When a neutral K vacancy (6-fold site) in K3Mn2O8 [R-3m] (26-atom supercell, referenced to the pure elements) is calculated with DFT (r2SCAN), the ΔE_f is 4.18 eV.

We ran DFT-LDA on a (010) slab of TaNbP2 [Pc] (14.1 Å thick) (remark: doubtful: it includes the strain energy of another functional's geometry) and found that its surface energy per unit area is 2.83 J m⁻².

When a neutral Bi vacancy in a sheet of NiBi2F8 (33-atom simulation cell) is calculated with LDA+U (remark: doubtful), the E_vac − E_VBM is 8.53 eV.

We ran DD-RSH-CAM on a neutral Sc vacancy in ScHfTaO6 [P42nm] (36-atom simulation cell) and found that its computed E_gap (HOMO-LUMO) is 0.000 eV, its total magnetic moment per cell is 3 μ_B and its largest atomic spin magnetic moment is 0.553 μ_B.

We ran PET-OMat-S (machine-learned potential) on neutral Ni on the Mg site (next to 3 Hf, 1 Mg and 12 Ni) in Mg3HfNi8 [Cm] (36-atom supercell, referenced to the pure elements) and found that its ΔE_f is 0.58 eV.

When a substitutional N impurity at the O site (6-fold site) in actinium(III) oxide [P-3m1] (1-in-27 replacement) is calculated with DFT (PBEsol) (remark: doubtful: two programs disagree under PBEsol), the largest atomic spin magnetic moment is 0.795 μ_B.

We ran HSE12 on a (010) slab of barium magnesium fluoride [Cmc21] (21.9 Å thick) (remark: doubtful: it includes the strain energy of another functional's geometry) and found that its surface energy per unit area is 0.32 J m⁻².

We ran DFT (PBEsol) on a (10-10) slab of Sc4RhPt2Zn [R-3m] (6.6 Å thick) and found that its surface energy per unit area is 1.62 J m⁻².

We ran EV93 on a slab cut parallel to the (110) plane of Zr2MnRh (approx. thickness 11 Å, Ti instead of the outermost Mn) (remark: doubtful) and found that its workfunction is 3.52 eV.

We ran DFT (r2SCAN) on a (10-10) slab of CoAl6Ge2 [P-62m] (17.2 Å thick) and found that its mean distance to the closest neighbouring atom is 2.468 angstrom, its film thickness (nucleus to nucleus) is 15.68 angstrom and its shortest interatomic contact is 2.398 angstrom.

When Sc5SiSe4 [I4/m] is calculated with hybrid DFT (HSE06), the volume is 20.3 Å^3/atom.

We ran DFT-LDA on a (010) slab of Ga2AlAs3 [Cc] (10.4 Å thick) and found that its EA is 4.13 eV.

When Cl substituting for S (site 4 of 5) in Mo2Re2S5Te3 [Pm] (1 in 10) is calculated with r2SCAN+rVV10, the cell parameter a is 5.830 angstrom, the cell parameter along the b axis is 3.220 angstrom, the cell length c is 13.39 angstrom, the mean dopant-site bond length (CN = 3) is 2.515 angstrom and the relative change in volume per atom is 1.636 %.

We ran PBEsol+DMFT on Mn2AgAuCu2Al2 [P-4m2] and found that its highest long-lived on-site d-electron moment in the paramagnetic (PM) phase is 3.476 μ_B and its maximum equal-time d-shell moment is 3.617 μ_B.

When a substitutional Hf impurity at the Ti site (site 2 of 4) in Ti5NbC3 [C2/m] (1-in-20 replacement) is calculated with MS0 (remark: doubtful: it includes the strain energy of another functional's geometry), the substitution energy is 0.23 eV.

We ran DFT (r2SCAN) on a (010) slab of VWAsP [Pmn21] (11.4 Å thick) and found that its surface energy per unit area is 2.13 J m⁻².